Computed values

crystal; symmetry; system; theory; result
monoclinic cupric chloride (CuCl2); P21/c; -; MN15; magnetization M 0.33 μ_B/atom
monoclinic Se4 Te1 Zr1; C2/m; +3% (100) biaxial strain, out-of-plane dimension fixed; v2-sregTM; average electron effective mass 0.16 mₑ
defect chalcopyrite cadmium aluminum selenide; I-4; (001)-plane biaxial strain: +0.8%; PBEsol; "elastic strain energy 0.355 meV per atom; mean in-plane stress σ_∥ (positive = tensile) 0.318 GPa"
stibivanite-2M (Sb2VO5); -; FM; PBEsol; formation energy -1.73 eV atom⁻¹
tetragonal Ag1 Al1 Sc4 Se8; P-42m; -; HSE06; V/N 29.5 Å^3/atom
C4H16B5NO11; P1; -0.75% biaxial strain in the (001) plane; HSE06+D3; calculated smallest direct gap 7.237 eV
tetragonal Ga1 Ni5 P1; P4/mmm; -; HSE03; V/N 11.3 Å^3/atom
RhPd2Pt2; C2/m; on the lattice of RhNi2Pt2; PBEsol; mean density of states in a window of roughly ±0.2 eV centred on E_F 1.552 states/eV per atom